crystal & system & method & remark & ΔH_rxn(298 K) [eV] \\
\hline
reaction W(CO)6(g) + 2 (CH3)3CNH2(g) → W(s) + 11/4 CH3C(CH2)CH3(g) + 3 CO2(g) + N2(g) & - & ωB97M(2) with measured sublimation enthalpies & the same calculation in ωB97M-V missed its lab check & 0.17 \\
reaction Sc(Me-amd)Cp2(g) + 3 Al(CH3)3(g) → Al3Sc(s) + 21/5 CpH(g) + 2 HCN(g) + 47/5 H2(g) & Me-amd: N,N'-dimethylacetamidinate & CCSD(T) with measured sublimation enthalpies and rev-vdW-DF2's formation energy of the solid & - & 10.14 \\
the reaction TiCpCl3(g) + 2 SiCl4(g) + 13 H2(g) → TiSi2(s) + 5 CH4(g) + 11 HCl(g) & - & ωB97M(2) with measured sublimation enthalpies and rev-vdW-DF2's formation energy of the solid & the same calculation in ωB97M-V missed its lab check & 3.18 \\
reaction 1/2 Al(CH3CH(CH2)CH3)3(g) + IrCl(CO)3(g) → Ir(s) + 1/2 Al(CH3CH(CH2)CH3)Cl2(g) + CH3C(CH2)CH3(g) + 3 CO(g) + 1/2 H2(g) & - & CCSD(T) with measured sublimation enthalpies & - & 0.78 \\
reaction 1/2 [Cu(iPr-amd)]2(g) + 1/4 [Al(CH3)3]2(g) → Cu(s) + 1/2 Al(iPr-amd)(CH3)2(g) + 1/2 CH3CH(CH3)NC(CH3)NC(CH3)CH3(g) + 1/2 CH4(g) & iPr-amd: N,N'-diisopropylacetamidinate & ωB97M(2) with measured sublimation enthalpies & the same calculation in ωB97M-V missed its lab check & -0.50 \\
reaction Ni(iPr-dad)2(g) + 2 (CH3)3CNH2(g) → Ni(s) + 6 CH3CH(CH3)NCH2(g) & iPr-dad: 1,4-diisopropyl-1,4-diazabutadiene & ωB97M(2) with measured sublimation enthalpies & the same calculation in ωB97M-V missed its lab check & 3.71 \\